DFT results

crystal  symmetry  system  theory  remark  result
the gas-phase oxidative addition Ir(acac)(cod) + SiH2Cl2 → IrH(SiHCl2)(acac)(cod)  -  acac: acetylacetonate, cod: 1,5-cyclooctadiene  r2SCAN-D4//ωB97X-D3(BJ)  the same calculation in ωB97M-V missed its lab check on activation energies  enthalpy of activation at 298 K (singlet pathway, from separated reactants) 0.5 kJ mol⁻¹
4H-silicon carbide  P6_3mc  Sc–O complex (Sc_Si–O_i), 4H polytype, charge 0, spin 1/2, on the quasi-cubic site of Si, about Cs symmetry, nucleus: Si with 4 C at 1.83 to 1.88 Å, 1.83 Å from the atom with the most spin, mean of 2 alike  PBEsol on HSE06 geometries  -  ∫(ρ↑ − ρ↓) dV over the atom's Voronoi cell 0.009 electrons
MFM capacitor at 0 V (ferroelectric: Pca21 Hf0.5Zr0.5O2 (111), both electrodes: Rh (111))  -  6 cation planes thick, ordered alloy, fcc Rh strained to fit the film, abrupt single-domain model, polarization counted from cubic fluorite, with 1/2 O added for each outermost cation at its top interface, at the top electrode  PBEsol on r2SCAN+rVV10 geometries  the same calculation in r2SCAN+rVV10 missed its lab check; includes any change in the interface's bonding  change in electron Schottky barrier height on polarization reversal (P away from minus toward the electrode) -0.18 eV
Ge(100)-(2×1), with one H on each dimer atom, after adsorbing 18.8 O per nm²  -  reaction 1/2 O2(g) → O(surface), 1.28 nm² cell  HSE06//r2SCAN+rVV10  r2SCAN+rVV10 missed its lab check on metals; a rebuilt layer, which a real surface needn't reach  mean ΔE_rxn from zero up to this coverage -2.58 eV; average reaction energy from 12.5 per nm² to this coverage -2.49 eV